Al₂NiY (Cmcm) (spin-orbit: if heavy) was studied in phonons alone in r2SCAN, at 300 K, where its phonon-limited electrical resistivity at 300 K equals 19.35 μΩ·cm and its electronic mean free path ℓ at T = 300 K from r²SCAN, with any spin–orbit coupling correction included equals 9.7 nm.
MgTiB4 (P6/mmm) (spin-orbit: if heavy) was studied in phonons alone in r2SCAN, at 300 K, where its phonon-limited electrical resistivity at 300 K equals 6.86 μΩ·cm and its electronic mean free path ℓ at T = 300 K from r²SCAN, with any spin–orbit coupling correction included equals 29.7 nm.